First-principles data

## amorphous indium gallium zinc oxide with an atomic ratio of In:Ga:Zn = 1:3:6, H atom (of a hydroxyl; nearest O at 0.993 and 1.77 Å; its O has Zn at 1.97 Å (which has 4 O), Zn at 2.07 Å (4 O), In at 2.34 Å (6 O)) at interstitial H (charge +1; as a hydroxyl; nearest metals Zn at 2.3 Å, Zn at 2.4 Å, Zn at 2.5 Å, Zn at 2.6 Å and In at 2.8 Å)
DFT (r2SCAN) results
remark: such values missed their lab check, which had only other elements; a learned potential made the glass; includes a lasting rearrangement of the glass
²H quadrupole coupling constant C_Q: 0.210 MHz
EFG asymmetry parameter η: 0.02

## TaN/o-Hf0.5Zr0.5O2/TaN stack in short circuit ((001)-oriented Pca2_1 film, Ta-terminated (111) electrodes), 8 cation planes thick, ordered alloy, rock-salt TaN strained to fit the film, abrupt single-domain model, polarization counted from cubic fluorite, with 1/2 N added for each outermost cation at its top interface, at the bottom electrode
LDA on r2SCAN+rVV10 geometries results
remark: the same calculation in r2SCAN+rVV10 missed its lab check; an electrode reconstructed; includes any change in the interface's bonding
change in electron Schottky barrier height on polarization reversal (P away from minus toward the electrode): -0.68 eV

## cubic Sc2O3 [Ia-3], Al on Sc's site next to interstitial H, charge +1, on the Sc site with 6 O at 2.12 Å
DFT (r2SCAN) results
remark: such values missed their lab check
ΔEB(O 1s) w.r.t. perfect bulk (initial-state approx., 1 atom, 3.0 Å from defect center): 0.14 eV
ΔEB(O 1s) w.r.t. perfect bulk (initial-state approx., 1 atom, 3.2 Å from defect center): 0.31 eV
ΔEB(O 1s) w.r.t. perfect bulk (initial-state approx., 1 atom, 3.7 Å from defect center): 0.34 eV
ΔEB(O 1s) w.r.t. perfect bulk (initial-state approx., 1 atom, 3.8 Å from defect center): 0.37 eV
ΔEB(O 1s) w.r.t. perfect bulk (initial-state approx., 1 atom, 4.3 Å from defect center): 0.32 eV
ΔEB(O 1s) w.r.t. perfect bulk (initial-state approx., 1 atom, 4.7 Å from defect center): 0.34 eV

## β-Ga2O3, S_O center, charge +1, spin 1/2, on the O site with 3 Ga at a mean 1.91 Å, about C1 symmetry, nucleus: S with 3 Ga at 2.22 to 2.46 Å and 1 O at 2.54 Å, part of the defect and with the most spin
PBEsol on HSE06 geometries results
remark: this charge is never the stable one
³³S quadrupolar coupling constant CQ: -25.9 MHz
Voronoi atomic spin population ρ: 0.475 electrons

## Pt2Si [I4/mmm], freestanding 1.89-nm-thick (001)-oriented thin film, 13 atomic layers, both faces Si-terminated, 300 K, current along [110]
RPBE on rescaled r2SCAN geometries results
remark: not checked against measurements
G_ball/W (ΔEF = -0.2 eV): 10.7 G₀/nm
G_ball/W (ΔEF = -0.1 eV): 10.3 G₀/nm
G_ball/W (ΔEF = +0.1 eV): 10.4 G₀/nm
G_ball/W (ΔEF = +0.2 eV): 10.2 G₀/nm

## amorphous In-Zn oxide (In:Zn = 1:3), O atom (bonded to 1 In and 3 Zn; 3.60 Å from the defect) at an O vacancy holding one H (charge -1; as H on metal; the missing O was bonded to 1 In and 3 Zn; nearest metals In at 1.7 Å, Zn at 1.9 Å, Zn at 2.0 Å, Zn at 2.2 Å and Zn at 3.1 Å)
LAK on r2SCAN geometries results
remark: such values missed their lab check; a learned potential made the glass; it may ionize in a larger cell; metals trap two of the electrons, and in HSE06 such forms are almost never as stable as charge +1
electric quadrupole coupling constant C_Q of the O-17 nucleus: 4.23 MHz

## a-InZnO (In:Zn = 1:5), 17 O atoms (those within 4 Å of the defect) at an O vacancy with one H 2.7 Å away (charge -1; as H on metal; the missing O was bonded to 4 Zn; the metals nearest to the vacant site are Zn at 1.6 Å, Zn at 1.7 Å, Zn at 1.7 Å, Zn at 2.8 Å and Zn at 3.1 Å)
DFT (r2SCAN) results
remark: not checked against measurements; a learned potential made the glass; metals trap two of the electrons, and in HSE06 such forms are almost never as stable as charge +1; without the cell's charged background, about 0.2 eV higher per unit of positive charge
mean initial-state ΔEB(O 1s) relative to the same atoms with no defect: -0.12 eV

## Ge, C_Ge-N_Ge associate, at the measured lattice, charge -1, C3v symmetry, atom: the defect's C, with 3 Ge as neighbours
DFT (r2SCAN) results
remark: a nearby empty level may soften the modes too much; the cell may be too small
Einstein frequency along the stiffest axis (all other atoms fixed): 644 cm^-1
second-highest vibrational wavenumber from the single-atom partial Hessian (all other atoms frozen): 643 cm^-1
Einstein wavenumber along the softest principal axis (all other atoms fixed): 256 cm^-1